First-principles data

Crystal & Space group & Method & Remark & Highest-frequency Γ mode without LO–TO splitting [cm-1] \\
\hline
BaTaNbO$_6$ & P$\bar{1}$ & r2SCAN meta-GGA & without LO-TO splitting & 834 \\
PdAl$_2$S$_4$ & I4/m & r2SCAN+rVV10 & without LO-TO splitting & 505 \\
BaGeP$_2$S$_6$ & P2$_1$ & r2SCAN+rVV10 & without LO-TO splitting & 653 \\
Rb$_3$LuF$_6$ & P2$_1$/c & r2SCAN meta-GGA & without LO-TO splitting & 476 \\